* C14 Laves phase ThMn2 (P63/mmc): r2SCAN net magnetic moment μ 0.05 μB/atom